Calculated properties

ωB97X-D3(BJ) predicts that gaseous SbH2Ph⁻ (doublet, anion of: dihydrido(phenyl)antimony) (remark: the ion is at best metastable) has a minimum center–ligand bond length r(Sb–H) of 1.730 Å, a maximum centre-to-ligand Sb–H distance of 1.837 Å, a r(Sb-C) (center to ligand) of 2.289 Å, a narrowest C–Sb–H angle of 83 degrees, a widest C–Sb–H angle of 133 degrees and a θ(H–Sb–H) of 84 degrees.

ωB97X-D3(BJ) gives gaseous SbH2(NEtMe)⁻ (doublet, anion of: (ethylmethylamido)dihydridoantimony) (remark: the ion is at best metastable) a minimum center–ligand bond length r(Sb–H) of 1.718 Å, a maximum centre-to-ligand Sb–H distance of 1.819 Å, a Sb–N interatomic distance of 2.301 Å, a θ(H–Sb–H) of 85 degrees, a narrowest H–Sb–N angle of 81 degrees and a widest H–Sb–N angle of 141 degrees.

ωB97X-D3(BJ) predicts that gaseous SbH2(OiPr)⁻ (doublet, anion of: dihydrido(isopropoxo)antimony) has a minimum center–ligand bond length r(Sb–H) of 1.721 Å, a maximum centre-to-ligand Sb–H distance of 1.807 Å, a Sb–O interatomic distance of 2.252 Å, a θ(H–Sb–H) of 85 degrees, a narrowest H–Sb–O angle of 81 degrees and a widest H–Sb–O angle of 140 degrees.